Formula & Symmetry & System & Functional & Remark & Result & expt. \\
\hline
L12 CrPd$_{3}$ & - & - & PBEsol & - & density of states N(E) averaged over approximately E$_{F}$ ± 0.4 eV 1.153 states/eV per atom; highest spin moment of any atom 3.018 μB & - \\
α′-CoFe & - & ε_[001] = +1.6%, uniaxial & r2SCAN & - & uniaxial tensile stress (negative in compression) 3.220 GPa & - \\
C$_{14}$H$_{4}$S$_{12}$ & P2$_{1}$, no. 4 & -2.4% uniaxial deformation along [100], cell otherwise fixed & HSE06+D3 & - & calculated lowest direct band-gap energy E$_{dir}$ 2.161 eV & - \\
C$_{3}$H$_{9}$Br$_{2}$IO & C2/c, no. 15 & - & PBEsol0 & doubtful: the k-points may have missed a band edge, or a crossing of bands & calculated band gap 4.1 eV & - \\
ScIrNiGe$_{2}$ (scandium iridium nickel germanide) & I$\bar{4}$m2, no. 119 & - & PBEsol & - & density of states N(E) averaged over approximately E$_{F}$ ± 0.2 eV 0.695 states/eV per atom & - \\
TiVB$_{2}$ (titanium vanadium boride) & Pmc2$_{1}$, no. 26 & - & PBEsol & - & mean atomic volume 10 Å³/atom & - \\
Ta3Fe2Cu & P4/mmm & - & MS-PBEl & - & net spin moment 0.3 Bohr magnetons per atom & - \\
rutile stannic oxide & P4$_{2}$/mnm, no. 136 & ε_[110] = +0.8%, uniaxial & r²SCAN+rVV10 & - & calculated lowest direct band-gap energy E$_{dir}$ 1.768 eV & unstrained SnO2 (P42/mnm): band gap 3.47 eV (298 K) \\
Tl$_{2}$MgH$_{4}$ (thallium magnesium hydride) & I4/mmm, no. 139 & - & PBEsol & - & wavenumber of the lowest-lying optical phonon at the Brillouin zone centre (negative if imaginary) -59.91 1/cm & - \\
FePt$_{2}$Pd intermetallic & Pmmm, no. 47 & in the unit cell of FePt$_{2}$Ni & PBEsol+DMFT & - & highest long-lived on-site d-electron moment in the paramagnetic (PM) phase 2.446 μB; largest instantaneous d-shell magnetic moment 2.728 μB & - \\
Mg$_{2}$BiSbO$_{6}$ & R$\bar{3}$, no. 148 & - & r2SCAN & - & heat of formation -2.1 eV atom⁻¹ & - \\
15R-ZnS & R3m & - & r2SCAN & - & heat of formation -1.0 eV atom⁻¹ & ZnS (zincblende, F-43m): formation enthalpy -206 kJ/mol (298.15 K) \\